Formula, System, Method, Remark, Electronic energy of reaction [eV], Gibbs free energy of reaction at 200 °C and 1 bar partial pressure of each gas [eV], Gibbs free energy of reaction at 300 °C and 1 bar partial pressure of each gas [eV], Gibbs free energy of reaction at 400 °C and 1 bar partial pressure of each gas [eV]
reaction 2 MoO2Cl2(g) → Mo(s) + MoCl4(g) + 2 O2(g), -, r²SCAN+rVV10//rev-vdW-DF2, "this method missed its lab check, putting depositions too far uphill", 9.74, 9.00, 8.86, 8.71
reaction 3 Rh(acac)(CO)2(g) + 2 Si2H6(g) → Rh3Si4(s) + 3 CH3CCH(g) + 3 CH2CO(g) + 6 CO(g) + 9/2 H2(g) + 3 H2O(g), acac: acetylacetonate, optB88-vdW//rev-vdW-DF2, "this method missed its lab check, putting depositions too far uphill", 8.10, -2.66, -4.70, -6.73
reaction IrCp(CO)2(g) + Al(CH3)3(g) + H2(g) → IrAl(s) + CpH(g) + 1/3 C2H2(g) + 2 CO(g) + 7/3 CH4(g), -, RPBE//rev-vdW-DF2, "this method missed its lab check, putting depositions too far uphill", -1.19, -2.63, -2.93, -3.22
reaction 1/2 [Ta(CH3O)5]2(g) + 14 AlH(CH3)2(g) → Al3Ta(s) + 5 Al(CH3O)(CH3)2(g) + 6 Al(CH3)3(g) + 7 H2(g), -, optB88-vdW//rev-vdW-DF2, "this method missed its lab check, putting depositions too far uphill", -6.59, -7.51, -7.76, -8.01
reaction 3 MoO2Br2(g) + 4 SiHCl3(g) + 4 H2(g) → MoSi2(s) + 2 MoOBr3(g) + 2 SiCl4(g) + 4 HCl(g) + 4 H2O(g), -, r²SCAN+rVV10//rev-vdW-DF2, "this method missed its lab check, putting depositions too far uphill", 1.52, 1.33, 1.15, 0.98
the reaction Rh(C2H4)2Cp(g) + 15/2 H2(g) → Rh(s) + 2 C2H4(g) + 5 CH4(g), -, rev-vdW-DF2, "this method missed its lab check, putting depositions too far uphill", -5.69, -4.26, -4.19, -4.08
reaction Ru(PF3)5(g) + 15 chd(g) → Ru(s) + 15 C6H6(g) + 5 PH3(g) + 15 HF(g), "chd: 1,3-cyclohexadiene", rev-vdW-DF2, "this method missed its lab check, putting depositions too far uphill", 6.47, -8.00, -10.60, -13.22
the reaction Ni(CH2CHCH2)Cp(g) + SiH2Cl2(g) → NiSi(s) + 8/5 CpH(g) + 1/5 H2(g) + 2 HCl(g), -, rev-vdW-DF2, "this method missed its lab check, putting depositions too far uphill", 0.17, -0.99, -1.21, -1.42
reaction Ir(acac)3(g) + 9/2 CH3CH(CH3)OH(g) → Ir(s) + 9/2 CH3C(CH3)O(g) + 6 CH3CHO(g) + 3/2 C2H4(g), acac: acetylacetonate, optB88-vdW//rev-vdW-DF2, "this method missed its lab check, putting depositions too far uphill", 4.83, -1.92, -3.14, -4.36
reaction Ru(cod)(CO)3(g) → Ru(s) + 13/2 C(s) + 3/2 CO2(g) + 3 CH4(g), "cod: 1,5-cyclooctadiene", r²SCAN+rVV10//rev-vdW-DF2, "this method missed its lab check, putting depositions too far uphill", -4.63, -6.88, -7.31, -7.72
reaction Co(tmeda)Cl2(g) + 8/3 SiH4(g) → CoSi2(s) + tmeda(g) + 2/3 SiHCl3(g) + 5 H2(g), tmeda: tetramethylethylenediamine, optB88-vdW//rev-vdW-DF2, "this method missed its lab check, putting depositions too far uphill", -2.25, -3.94, -4.24, -4.56
reaction 1/2 [CoCl2]2(g) + 5/3 SiH3CH3(g) → CoSi(s) + 2/3 SiCl3CH3(g) + 5/2 H2(g) + CH3(g), -, RPBE//rev-vdW-DF2, "this method missed its lab check, putting depositions too far uphill", -0.98, -2.00, -2.18, -2.36